With ωB97M-V/C-PCM//B3LYP-D4, we obtain for the aqueous oxidation of the Si-Si bond of Si(AsH2)(SiH3)(OH)-SiH3 (a cluster model of silicon with arsenic) by peracetic acid (3 further explicit waters, etchant at 1 mol/L, multistep oxidation) (remark: this method missed its lab check; the change with temperature is unreliable) a log10 of the reaction rate per bond in 1/s from the Eyring equation at 80 °C with 1 M etchant of -2.5.
With LC-ωPBE-D3(BJ)/SMD//B3LYP-D4, we obtain for the aqueous cleavage of the Ti-N bond of Ti(OOH)(OH)2-NHTi(OH)3 (a cluster model of titanium nitride in peroxide) by acid hydrolysis with H3O⁺ (explicit solvation by 3 extra waters, 1 molar etchant, hydrolytic mechanism) (remark: this method missed its lab check; the change with temperature is unreliable; the metal has fewer neighbors than in many solids, so may react far more easily than its film; the metal may hold too few waters; ωB97M-V's barriers on metals are below measured ones; forms with a further bridge, which can be much lower, were left out) a log10 of the reaction rate per bond in 1/s from the Eyring equation at 80 °C with 1 M etchant of 6.6 and a log10 of the reaction rate per bond in 1/s from the Eyring equation at 160 °C with 1 M etchant of 5.8.
With ωB97M-V/C-PCM//B3LYP-D4, we obtain for the aqueous cleavage of the Si-C bond of Si(OH)3-CH2NH2 (a cluster model of a low-k film, as made or after a plasma) by HF (3 additional explicit water molecules, 1 M etchant, associative mechanism) (remark: this method missed its lab check; the change with temperature is unreliable) a log10 of the reaction rate per bond in 1/s from the Eyring equation at 80 °C with 1 M etchant of -2.5.
Calculations on the aqueous cleavage of the Si-N bond of Si(NH2)3-NHSiH3 (a cluster model of silicon nitride) by H2PO4⁻ (3 further explicit waters, etchant at 1 mol/L, associative path) with LC-ωPBE-D3(BJ)/SMD//B3LYP-D4 (remark: this method missed its lab check; the change with temperature is unreliable; probably overstates the barrier, as another protonated group would leave first; ωB97M-V's Si-N barriers are far below those from measured etch rates) yield a log10 of the reaction rate per bond in 1/s from the Eyring equation at 80 °C with 1 M etchant of 5.2 and a log10 of the reaction rate per bond in 1/s from the Eyring equation at 160 °C with 1 M etchant of 6.7.
With PBE0-D3(BJ)/SMD//B3LYP-D4, we obtain for the splitting of Zn(OH)(H2O)2-OZn(OH)(H2O)2 at the Zn-O linkage by aqueous H3PO4 etchant (cluster model for IGZO, ITO and other In, Ga, Zn or Sn oxides) (with 3 extra explicit water molecules and 1 M etchant, route where the new group first attaches to the metal) (remark: this method missed its lab check; the change with temperature is unreliable; the metal has fewer neighbors than in many solids, so may react far more easily than its film; the metal may hold too few waters; ωB97M-V's barriers on metals are below measured ones; forms with a further bridge, which can be much lower, were left out) a log10 of the reaction rate per bond in 1/s from the Eyring equation at 80 °C with 1 M etchant of 9.6 and a log10 of the reaction rate per bond in 1/s from the Eyring equation at 160 °C with 1 M etchant of 10.2.
Calculations on the aqueous cleavage of the Si-N bond of Si(NH2)3-NH2 (a cluster model of silicon nitride) by water (helped by ethylenediamine) (3 further explicit waters, etchant at 1 mol/L, associative path) with ωB97M-V/C-PCM//B3LYP-D4 (remark: this method missed its lab check; the change with temperature is unreliable; ωB97M-V's Si-N barriers are far below those from measured etch rates) yield a log10 of the reaction rate per bond in 1/s from the Eyring equation at 80 °C with 1 M etchant of 1.0.
With r2SCAN-D4/SMD//B3LYP-D4, we obtain for the cleavage of the Si–N bond of the silicon nitride cluster model Si(NHSiH3)2F-NHSiH3 by H2SO4 in aqueous solution (3 additional explicit water molecules, 1 M preassociated etchant, associative pathway) (remark: this method missed its lab check; the change with temperature is unreliable; another path, with a much lower barrier, may be taken instead; ωB97M-V's Si-N barriers are far below those from measured etch rates) a log10 k (Eyring, per bond, k in s⁻¹, 80 °C, 1 M preassociated etchant) of 7.5 and a log10 k (Eyring, per bond, k in s⁻¹, 160 °C, 1 M preassociated etchant) of 6.7.
Calculations on HF-induced splitting of Si(OSiH3)(OH)2-OSiH3 (SiO2 model cluster) at its Si–O bond under aqueous conditions (no further explicit waters, etchant at 1 mol/L, associative path) with DLPNO-CCSD(T)/CBS//B3LYP-D4 plus ωB97M-V/SMD solvation (remark: this method missed its lab check; the change with temperature is unreliable) yield a log10 of the reaction rate per bond in 1/s from the Eyring equation at 80 °C with 1 M etchant of -4.6.
Calculations on the reaction of the OH⁻ anion with Si(CH3)2(NH2)–NHSiH3 (model compound for SiCN) that cleaves the Si–N linkage in water (3 additional explicit water molecules, 1 M etchant, associative mechanism) with PBE0-D3(BJ)/SMD//B3LYP-D4 (remark: this method missed its lab check; the change with temperature is unreliable; ωB97M-V's Si-N barriers are far below those from measured etch rates) yield a log10 of the reaction rate per bond in 1/s from the Eyring equation at 80 °C with 1 M etchant of -1.4.
Calculations on the aqueous cleavage of the Ge-O bond of GeCl2(OH)-OGeH3 (a cluster model of GeO2) by HCl (3 further explicit waters, etchant at 1 mol/L, its parts already together, associative path) with ωB97M-V/C-PCM//B3LYP-D4 (remark: this method missed its lab check; the change with temperature is unreliable) yield a log10 k (Eyring, per bond, k in s⁻¹, 80 °C, 1 M preassociated etchant) of 6.3.
Calculations on Ge–H bond cleavage by F⁻ in the germanium cluster model GeH2(GeH3)–H in aqueous solution (with 3 extra water molecules treated explicitly, 1 mol L⁻¹ etchant, direct pathway involving no adduct) with r2SCAN-D4/SMD//B3LYP-D4 (remark: this method missed its lab check; the change with temperature is unreliable; ωB97M-V's barriers for Ge and SiGe are far above those from measured etch rates) yield a log10 of the reaction rate per bond in 1/s from the Eyring equation at 80 °C with 1 M etchant of -11.9.
Calculations on the aqueous cleavage of the Si-Cl bond of SiCl(OH)2-Cl by HF (3 further explicit waters, etchant at 1 mol/L, associative path) with DLPNO-CCSD(T)/CBS//B3LYP-D4 plus ωB97M-V/SMD solvation (remark: this method missed its lab check; the change with temperature is unreliable) yield a log10 of the reaction rate per bond in 1/s from the Eyring equation at 80 °C with 1 M etchant of 3.4.
Calculations on the aqueous etch step in which acid hydrolysis with H3O⁺ breaks the Si-N bond of SiF2-NH in silicon nitride modeled as the ring cluster SiF2NH(SiH2NH)2 (3 additional explicit water molecules, 1 M etchant, associative mechanism) with LC-ωPBE-D3(BJ)/SMD//B3LYP-D4 (remark: this method missed its lab check; the change with temperature is unreliable; ωB97M-V's Si-N barriers are far below those from measured etch rates) yield a log10 of the reaction rate per bond in 1/s from the Eyring equation at 80 °C with 1 M etchant of 2.3 and a log10 of the reaction rate per bond in 1/s from the Eyring equation at 160 °C with 1 M etchant of 2.5.
With ωB97M-V/C-PCM//B3LYP-D4, we obtain for the splitting of Zr(OH)3-OZr(OH)3 (model cluster for ZrO2) at its Zr–O bond by aqueous HF with two etchant molecules taking part (explicit solvation by 3 extra waters, 1 molar etchant in preassociated form, bond from metal to entering group formed first) (remark: this method missed its lab check; the change with temperature is unreliable; the metal has fewer neighbors than in many solids, so may react far more easily than its film; the metal may hold too few waters; ωB97M-V's barriers on metals are below measured ones; forms with a further bridge, which can be much lower, were left out) a log10 k (Eyring, per bond, k in s⁻¹, 80 °C, 1 M preassociated etchant) of 2.8.
With ωB97M-V/C-PCM//B3LYP-D4, we obtain for neutral Sn–O bond hydrolysis in Sn(OH)3–OSn(OH)3 (SnO2 cluster model) in water (hydrolysis pathway, in pure water, 4 extra water molecules treated explicitly) (remark: this method missed its lab check; the change with temperature is unreliable; the metal has fewer neighbors than in many solids, so may react far more easily than its film; the metal may hold too few waters; ωB97M-V's barriers on metals are below measured ones; forms with a further bridge, which can be much lower, were left out) a lg(k/s⁻¹) per bond from Eyring theory in pure H2O at 80 °C of 6.2 and a lg(k/s⁻¹) per bond from Eyring theory in pure H2O at 160 °C of 7.4.
With LC-ωPBE-D3(BJ)/SMD//B3LYP-D4, we obtain for the aqueous Si(OH)3-CH(SiH3)2 + HF reaction (Si-C cleavage, SiC or SiCO cluster model) (3 additional explicit water molecules, 1 M etchant, associative mechanism) (remark: this method missed its lab check; the change with temperature is unreliable) a log10 of the reaction rate per bond in 1/s from the Eyring equation at 80 °C with 1 M etchant of -10.5.
Calculations on the aqueous cleavage of the Ge-Si bond of Ge(SiH3)3-SiH3 (a cluster model of SiGe) by F⁻ (3 further explicit waters, etchant at 1 mol/L, direct path with no adduct) with PBE0-D3(BJ)/SMD//B3LYP-D4 (remark: this method missed its lab check; the change with temperature is unreliable; ωB97M-V's barriers for Ge and SiGe are far above those from measured etch rates) yield a log10 of the reaction rate per bond in 1/s from the Eyring equation at 80 °C with 1 M etchant of -16.7.
With PBE0-D3(BJ)/SMD//B3LYP-D4, we obtain for aqueous-phase Si–O bond scission in the SiO2 cluster model Si(OH)2F-OSiH3 by HF in the presence of HCl (3 additional explicit water molecules, 1 M preassociated etchant, associative pathway) (remark: this method missed its lab check; the change with temperature is unreliable) a log10 k (Eyring, per bond, k in s⁻¹, 80 °C, 1 M preassociated etchant) of 4.0.
Calculations on the aqueous cleavage of the Si-O bond of Si(OH)3-OSi(OH)F2 (a cluster model of SiO2) by water (3 further explicit waters, in pure water, associative path) with PBE0-D3(BJ)/SMD//B3LYP-D4 (remark: this method missed its lab check; the change with temperature is unreliable) yield a lg(k/s⁻¹) per bond from Eyring theory in pure H2O at 80 °C of 1.7 and a lg(k/s⁻¹) per bond from Eyring theory in pure H2O at 160 °C of 1.9.
With LC-ωPBE-D3(BJ)/SMD//B3LYP-D4, we obtain for Si cluster model SiH2(OH)-Si(OH)3 undergoing Si-Si oxidation by aqueous peroxyacetic acid (multistep oxidation in 1 M etchant with 3 extra explicit solvent waters) (remark: this method missed its lab check; the change with temperature is unreliable) a log10 of the reaction rate per bond in 1/s from the Eyring equation at 80 °C with 1 M etchant of -0.6.
With ωB97M-V/C-PCM//B3LYP-D4, we obtain for the aqueous cleavage of the Si-N bond of Si(OH)2-NH in the ring Si(OH)2NH(SiH2NH)2 (a cluster model of silicon nitride) by F⁻ (3 additional explicit water molecules, 1 M etchant, associative mechanism) (remark: this method missed its lab check; the change with temperature is unreliable; ωB97M-V's Si-N barriers are far below those from measured etch rates) a log10 of the reaction rate per bond in 1/s from the Eyring equation at 80 °C with 1 M etchant of 1.6.
With ωB97M-V/C-PCM//B3LYP-D4, we obtain for the aqueous cleavage of the Al-O bond of Al(OH)F(H2O)-OAl(OH)2(H2O) (a cluster model of Al2O3) by F⁻ (3 further explicit waters, etchant at 1 mol/L, a path on which the metal first binds the new group) (remark: this method missed its lab check; the change with temperature is unreliable; the metal has fewer neighbors than in many solids, so may react far more easily than its film; the metal may hold too few waters; ωB97M-V's barriers on metals are below measured ones; forms with a further bridge, which can be much lower, were left out) a log10 of the reaction rate per bond in 1/s from the Eyring equation at 80 °C with 1 M etchant of 9.5.
Calculations on the cleavage of the Si–N bond of the silicon nitride cluster model Si(NH2)2F-NHSiH3 by HF in aqueous solution (3 additional explicit water molecules, 1 M etchant, associative mechanism) with LC-ωPBE-D3(BJ)/SMD//B3LYP-D4 (remark: this method missed its lab check; the change with temperature is unreliable; probably overstates the barrier, as another protonated group would leave first; another path, with a much lower barrier, may be taken instead; ωB97M-V's Si-N barriers are far below those from measured etch rates) yield a log10 of the reaction rate per bond in 1/s from the Eyring equation at 80 °C with 1 M etchant of 4.1.
Calculations on the aqueous cleavage of the Si-N bond of Si(NH2)2(OH)-NHSiH3 (a cluster model of silicon nitride) by water (helped by H3PO4) (3 further explicit waters, etchant at 1 mol/L, associative path) with PBE0-D3(BJ)/SMD//B3LYP-D4 (remark: this method missed its lab check; the change with temperature is unreliable; probably overstates the barrier, as another protonated group would leave first; ωB97M-V's Si-N barriers are far below those from measured etch rates) yield a log10 of the reaction rate per bond in 1/s from the Eyring equation at 80 °C with 1 M etchant of 6.0 and a log10 of the reaction rate per bond in 1/s from the Eyring equation at 160 °C with 1 M etchant of 7.3.